DFT results

* W (space group Pm-3n), interstitial He, under 1 bar of He, if no compound forms: DFT (r2SCAN) (remark: not checked against measurements) base-10 logarithm of the solid solubility of helium at 100 °C in atoms per matrix atom -83.9, base-10 logarithm of the solid solubility of helium at 400 °C in atoms per matrix atom -49.0, base-10 logarithm of the solid solubility of helium at 800 °C in atoms per matrix atom -32.8